formula & symmetry & functional & remark & energy relative to the composition-weighted average of HfTaSe and HfTaTe in their P4/nmm forms [meV/atom] \\
\hline
orthorhombic Hf2Ta2TeSe & Imma & MACE-MPA-0 (machine-learned potential) & doubtful: it includes the strain energy of another functional's geometry & -2.241 \\